DFT results

compound & case & method & remark & out-of-plane electric field in the film (negative if it opposes the polarization) [MV/cm] \\
\hline
short-circuited Pt/o-Hf$_{0.5}$Zr$_{0.5}$O$_2$/Pt heterostructure (polar Pca2_1 phase, all layers (111)-oriented) & 6-cation-layer film, cation-ordered, fcc Pt electrodes strained to the film's lattice, monodomain, sharp interfaces, polarization referenced to the cubic fluorite phase & r2SCAN+rVV10 & not checked against measurements; an electrode reconstructed & 0.1 \\
a shorted capacitor of wurtzite AlN (0001) between Al-ended CoAl(001) electrodes & 8 cation planes thick, CsCl-type CoAl strained to fit the film, abrupt single-domain model & RPBE on r2SCAN+rVV10 geometries & not checked against measurements & 6.1 \\
wurtzite Al$_{0.67}$Sc$_{0.33}$N(0001) thin-film capacitor with its top and bottom Pt(111) electrodes shorted together & 8 cation planes thick, ordered alloy with zigzag chains of the rarer cation, fcc Pt strained to fit the film, abrupt single-domain model, with 1/3 N removed for each outermost cation at its top interface, polarized toward the top interface & TASK on r2SCAN+rVV10 geometries & not checked against measurements & -8.5 \\
short-circuited MoN(0001)/ZrO$_2$(001)/MoN(0001) capacitor with a polar Pca2_1 film and N-terminated electrodes & 8 cation monolayers, single-domain state, abrupt contacts to NiAs-type MoN strained onto the film, P defined relative to centrosymmetric cubic fluorite & self-consistent HSE06 on r2SCAN+rVV10 geometries & not checked against measurements; the electrode is strained by up to 7.6%; an electrode reconstructed; a hybrid is unreliable in the metal & 10.2 \\
wurtzite-phase Al$_{0.67}$Sc$_{0.33}$N (0001) layer between two grounded Ru-terminated RuAl (001) contacts & film thickness: 8 cation planes, alloy order: zigzag minority-cation chains, electrodes: CsCl-type RuAl strained to the film, interfaces: abrupt, single domain & PBEsol on r2SCAN+rVV10 geometries & not checked against measurements; the electrode is strained by up to 5.5% & -3.3 \\
short-circuited Mo(110)/Pca2_1-Hf$_{0.5}$Zr$_{0.5}$O$_2$(001)/Mo(110) heterostructure & 8 cation planes thick, ordered alloy, bcc Mo strained to fit the film, abrupt single-domain model, polarization counted from cubic fluorite, with 1/2 O added and 1/2 H added for each outermost cation at its top interface, polarized toward the top interface & LDA on r2SCAN+rVV10 geometries & not checked against measurements & -0.5 \\
a shorted capacitor of wurtzite AlN (0001) between Al(111) electrodes & 6 cation planes thick, fcc Al strained to fit the film, abrupt single-domain model & RPBE on r2SCAN+rVV10 geometries & not checked against measurements; the film is so thin that its interfaces distort its middle; an electrode reconstructed & 0.7 \\
wurtzite-phase Al$_{0.67}$Sc$_{0.33}$N (0001) layer between two grounded Ta-terminated TaN (111) contacts & single-domain film of 8 cation layers, zigzag-chain ordering of the minority cation, abrupt interfaces, rocksalt TaN coherently strained to the film & LDA on r2SCAN+rVV10 geometries & not checked against measurements; the electrode is strained by up to 5.4%; a band edge is near the Fermi level in r2SCAN+rVV10, so carriers may spill into the film & -3.8 \\
wurtzite-phase Al$_{0.67}$Sc$_{0.33}$N (0001) layer between two grounded Ti-terminated TiN (111) contacts & 8 cation planes thick, ordered alloy with zigzag chains of the rarer cation, rock-salt TiN strained to fit the film, abrupt single-domain model, with 2/3 N added for each outermost cation at its top interface, polarized toward the top interface & r2SCAN+rVV10 & not checked against measurements; the electrode is strained by up to 5.6% & 6.5 \\
wurtzite AlN(0001) thin-film capacitor with its top and bottom Pd(111) electrodes shorted together & single-domain film of 8 cation layers, abrupt interfaces, fcc-Pd coherently strained to the film & PBEsol on r2SCAN+rVV10 geometries & not checked against measurements & -2.0 \\
tetragonal BaTiO$_3$(001) film (space group P4mm) between two short-circuited SrO-terminated SrRuO$_3$(001) electrodes & film: 17 cation layers, termination: TiO$_2$, biaxial strain: -2%, electrodes: SrRuO$_3$ (cubic perovskite) strained to the film, model: abrupt single-domain & RPBE on r2SCAN+rVV10 geometries & not checked against measurements; sensitive to spin; a band edge is near the Fermi level in r2SCAN+rVV10, so carriers may spill into the film & -3.4 \\
WN(0001)/w-AlN(0001)/WN(0001) junction in short circuit with N termination of both electrodes & 8-cation-plane slab, WN in the NiAs structure epitaxially strained to the slab, atomically abrupt contacts, no domain walls & TASK on r2SCAN+rVV10 geometries & not checked against measurements; an electrode reconstructed; sensitive to spin & 1.0 \\
shorted PbTiO$_3$-based FeCAP (P4mm phase, (001) orientation) with V(001) electrodes & TiO$_2$-terminated film of 17 cation planes, bcc V electrodes coherently strained to the film, sharp interfaces, monodomain & RPBE on r2SCAN+rVV10 geometries & not checked against measurements; the electrode is strained by up to 7.9%; sensitive to the k-mesh; carriers spilled into the film in r2SCAN+rVV10, so barriers and fields reflect a pinned band edge, not the interface & -0.9 \\
LaNiO$_3$(001)/Pca2_1-Hf$_{0.5}$Zr$_{0.5}$O$_2$(001)/LaNiO$_3$(001) heterostructure in short circuit with LaO electrode termination at both interfaces & 8 cation planes thick, ordered alloy, cubic perovskite LaNiO3 strained to fit the film, abrupt single-domain model, polarization counted from cubic fluorite & RPBE on r2SCAN+rVV10 geometries & not checked against measurements; the electrode is strained by up to 6.2%; an electrode reconstructed & -1.7 \\
a shorted capacitor of wurtzite Al0.67Sc0.33N (0001) between Ta(111) electrodes & 8 cation planes thick, ordered alloy with zigzag chains of the rarer cation, bcc Ta strained to fit the film, single domain & PBEsol on r2SCAN+rVV10 geometries & not checked against measurements; the electrode is strained by up to 5.3%; an electrode reconstructed; an interface reacted & -2.5 \\
a shorted capacitor of wurtzite AlN (0001) between O-ended RuO2(101) electrodes & 8 cation planes thick, rutile RuO2 strained to fit the film, single domain & LDA on r2SCAN+rVV10 geometries & not checked against measurements; an electrode reconstructed; an interface reacted & -7.1 \\
short-circuited Cu/o-ZrO$_2$/Cu heterostructure (polar Pca2_1 phase, all layers (111)-oriented) & sharp-interface monodomain model, 6 cation planes, fcc Cu strained to the film's in-plane cell, cubic fluorite reference for P & LDA on r2SCAN+rVV10 geometries & not checked against measurements; the electrode is strained by up to 5.3% & -1.0 \\
wurtzite Al$_{0.75}$Sc$_{0.25}$N(0001) thin-film capacitor with its top and bottom W(110) electrodes shorted together & 8 cation layers thick, ordered alloy with zigzag minority-cation chains, bcc W strained to match the film, abrupt interfaces, single domain & TASK on r2SCAN+rVV10 geometries & not checked against measurements; the electrode is strained by up to 6.7% & 5.4 \\
short-circuited TiN(111)/Hf$_{0.5}$Zr$_{0.5}$O$_2$(001)/TiN(111) capacitor with a polar Pca2_1 film and Ti-terminated electrodes & 8 cation planes thick, ordered alloy, rock-salt TiN strained to fit the film, abrupt single-domain model, polarization counted from cubic fluorite, with 1 O added for each outermost cation at its top interface, polarized toward the top interface & TASK on r2SCAN+rVV10 geometries & not checked against measurements; a band edge is near the Fermi level in r2SCAN+rVV10, so carriers may spill into the film & -4.2 \\
(0001)-oriented wurtzite-type GaN between Co(0001) electrodes at zero bias & 8 cation planes thick, hcp Co strained to fit the film, abrupt single-domain model & r2SCAN+rVV10 & not checked against measurements; an electrode reconstructed & 3.2 \\
a shorted capacitor of tetragonal (P4mm) PbTiO3 (001) between RuO2-ended SrRuO3(001) electrodes & 17 cation planes thick, ending in PbO, cubic perovskite SrRuO3 strained to fit the film, abrupt single-domain model, with Ba in place of all the outermost cations at its top interface, polarized toward the top interface & LDA on r2SCAN+rVV10 geometries & not checked against measurements; carriers spilled into the film in r2SCAN+rVV10, so barriers and fields reflect a pinned band edge, not the interface & -3.5 \\
short-circuited Zr(0001)/Pca2_1-Hf$_{0.5}$Zr$_{0.5}$O$_2$(001)/Zr(0001) heterostructure & t$_{FE}$ = 8 cation layers, ordered cations, hcp-Zr strained to the FE lattice, abrupt monodomain model, P vs. cubic fluorite & TASK on r2SCAN+rVV10 geometries & not checked against measurements; the electrode is strained by up to 6.6%; an electrode reconstructed & 2.4 \\
short-circuited SrMoO$_3$(001)/wurtzite Al$_{0.67}$Sc$_{0.33}$N(0001)/SrMoO$_3$(001) capacitor with SrO-terminated electrodes & 8 cation planes thick, ordered alloy with zigzag chains of the rarer cation, cubic perovskite SrMoO3 strained to fit the film, abrupt single-domain model & LDA on r2SCAN+rVV10 geometries & not checked against measurements; an electrode reconstructed; sensitive to spin; carriers spilled into the film in r2SCAN+rVV10, so barriers and fields reflect a pinned band edge, not the interface & -13.9 \\
shorted PbTiO$_3$-based FeCAP (P4mm phase, (001) orientation) with Pt(001) electrodes & 17 cation planes thick, ending in TiO2, fcc Pt strained to fit the film, abrupt single-domain model, with Zr in place of all the outermost cations at its top interface, polarized toward the top interface & RPBE on r2SCAN+rVV10 geometries & not checked against measurements; a band edge is near the Fermi level in r2SCAN+rVV10, so carriers may spill into the film & 2.0 \\